Within PBEsol, a neutral vacancy on the tin sublattice in stannite Cu2HgSnS4 (32-atom simulation cell) (remark: doubtful: the moment doesn't fit the electron count, so bands are partly filled on this k-mesh) is found to have a net spin magnetic moment per cell of 0.750 Bohr magnetons and a largest single-site spin moment (m_max) of 0.043 Bohr magnetons.
Within r²SCAN+rVV10, antimony on the silicon site (4-fold site) in Si3Se2O4 (C2) (on 1 of 9 sublattice sites) (remark: doubtful) is found to have a net spin magnetic moment per cell of 0.333 Bohr magnetons and a largest single-site spin moment (m_max) of 0.092 Bohr magnetons.
Carbon on the nitrogen site (next to 6 Sc) in Sc5In2N7 (C2/m) (on 1 of 14 sublattice sites) was studied in r2SCAN (remark: doubtful), where its net spin magnetic moment per cell equals 0.387 Bohr magnetons and its largest single-site spin moment (m_max) equals 0.141 Bohr magnetons.
N substituting for O (site 2 of 2) in SrTiO3 (P4/mmm) (under +1% of biaxial strain in the (001) plane, 16.7% N) was studied in PBE, where its net spin magnetic moment per cell equals 0.984 Bohr magnetons and its largest single-site spin moment (m_max) equals 0.465 Bohr magnetons.
Within LDA, a neutral vacancy on the nitrogen sublattice in w-AlN (36-atom simulation cell) (remark: doubtful: the moment doesn't fit the electron count, so bands are partly filled on this k-mesh) is found to have a net spin magnetic moment per cell of 0.556 Bohr magnetons and a largest single-site spin moment (m_max) of 0.077 Bohr magnetons.
Within r2SCAN, a neutral vacancy on the lanthanum sublattice in RbLaS2 (R-3m) (28-atom simulation cell) is found to have a net spin magnetic moment per cell of 3 Bohr magnetons and a largest single-site spin moment (m_max) of 0.341 Bohr magnetons.
Within PBEsol, zinc on the yttrium site in YAlN2 (R-3m) (on 1 of 7 sublattice sites) (remark: doubtful) is found to have a net spin magnetic moment per cell of 0.478 Bohr magnetons and a largest single-site spin moment (m_max) of 0.046 Bohr magnetons.
Within PBE+D3(BJ), a neutral gallium antisite on the sulfur site (site 2 of 4) in In3Ga9Te2SeS9 (P31m) (24-atom simulation cell) (remark: doubtful: the moment doesn't fit the electron count, so bands are partly filled on this k-mesh) is found to have a net spin magnetic moment per cell of 0.874 Bohr magnetons and a largest single-site spin moment (m_max) of 0.093 Bohr magnetons.
Antimony on the silicon site in ordered Ge0.5Si0.5O2 (C222_1) (on 1 of 4 sublattice sites) was studied in PBEsol, where its net spin magnetic moment per cell equals 1 Bohr magnetons and its largest single-site spin moment (m_max) equals 0.213 Bohr magnetons.
Lead on the thallium site in TlPF6 (R-3m) (on 1 of 4 sublattice sites) was studied in revPBE, where its net spin magnetic moment per cell equals 0.999 Bohr magnetons and its largest single-site spin moment (m_max) equals 0.281 Bohr magnetons.
Sulfur on the phosphorus site (site 2 of 4) in Al3P2As (Cm) (12.5% S substitution) was studied in PBEsol+D3(BJ) (remark: doubtful), where its net spin magnetic moment per cell equals 0.113 Bohr magnetons and its largest single-site spin moment (m_max) equals 0.004 Bohr magnetons.
Within r2SCAN, aluminum on the silicon site (site 2 of 3) in ordered Sn0.5GeSi1.5N4 (Pm) (on 1 of 9 sublattice sites) is found to have a net spin magnetic moment per cell of 0.993 Bohr magnetons and a largest single-site spin moment (m_max) of 0.225 Bohr magnetons.
Iodine on the selenium site (site 1 of 2) in ordered AlTe0.25Se0.5S0.25 (P3m1) (on 1 of 8 sublattice sites) was studied in PBE+D3 (remark: doubtful: the moment doesn't fit the electron count, so bands are partly filled on this k-mesh), where its net spin magnetic moment per cell equals 0.781 Bohr magnetons and its largest single-site spin moment (m_max) equals 0.035 Bohr magnetons.
Within BLYP, nickel on the lithium site (site 1 of 2) in ordered LiTa0.5Nb0.5O3 (R3) (on 1 of 8 sublattice sites) is found to have a net spin magnetic moment per cell of 1.001 Bohr magnetons and a largest single-site spin moment (m_max) of 1.171 Bohr magnetons.
Within optB88-vdW, a neutral aluminum antisite on the arsenic site (next to 4 Al) in ordered Ga0.25Al0.75As (Amm2) (32-atom simulation cell) (remark: doubtful: the moment doesn't fit the electron count, so bands are partly filled on this k-mesh) is found to have a net spin magnetic moment per cell of 1.307 Bohr magnetons and a largest single-site spin moment (m_max) of 0.098 Bohr magnetons.
Within PBEsol+U, a neutral copper interstitial in AuCuO (Cmme) (24-atom simulation cell) (remark: doubtful) is found to have a net spin magnetic moment per cell of 0.000 Bohr magnetons and a largest single-site spin moment (m_max) of 0.000 Bohr magnetons.
Within vdW-DF-C09, nitrogen on the oxygen site (site 1 of 2) in Li2ZrWO6 (R3) (16.7% N substitution) is found to have a net spin magnetic moment per cell of 1 Bohr magnetons and a largest single-site spin moment (m_max) of 0.685 Bohr magnetons.
Tin on the aluminum site (6-fold site) in Al2SiO5 (Pnnm) (on 1 of 8 sublattice sites) was studied in LAK (remark: doubtful: the moment doesn't fit the electron count, so bands are partly filled on this k-mesh), where its net spin magnetic moment per cell equals 0.500 Bohr magnetons and its largest single-site spin moment (m_max) equals 0.187 Bohr magnetons.
Within PBE, a neutral Zn vacancy (site 1 of 2) in MgZnO2 (P3m1) (32-atom cell) is found to have a net spin magnetic moment per cell of 1.969 Bohr magnetons and a largest single-site spin moment (m_max) of 0.368 Bohr magnetons.
Zinc at a substitutional site in a sheet of P (on 1 of 32 sublattice sites) was studied in PBEsol, where its net spin magnetic moment per cell equals 0.985 Bohr magnetons and its largest single-site spin moment (m_max) equals 0.076 Bohr magnetons.
Hafnium on the indium site (site 1 of 2) in ordered In0.5Ga0.5P (Cm) (16.7% Hf substitution) was studied in MS2 (remark: doubtful), where its net spin magnetic moment per cell equals 0.906 Bohr magnetons and its largest single-site spin moment (m_max) equals 0.332 Bohr magnetons.
A neutral vacancy on the fluorine sublattice (site 1 of 3) in CsBrF4 (Immm) (24-atom simulation cell) was studied in PBEsol, where its net spin magnetic moment per cell equals 1 Bohr magnetons and its largest single-site spin moment (m_max) equals 0.344 Bohr magnetons.
Within LDA, silicon on the phosphorus site (site 1 of 2) in ordered AlP0.4As0.4Sb0.2 (Imm2) (on 1 of 6 sublattice sites) (remark: doubtful) is found to have a net spin magnetic moment per cell of 0.437 Bohr magnetons and a largest single-site spin moment (m_max) of 0.099 Bohr magnetons.
Ga substituting for Ge (site 2 of 4) in Si2GeN4 (P1) (1 in 4) was studied in r2SCAN (remark: doubtful: the moment doesn't fit the electron count, so bands are partly filled on this k-mesh), where its net spin magnetic moment per cell equals 0.507 Bohr magnetons and its largest single-site spin moment (m_max) equals 0.137 Bohr magnetons.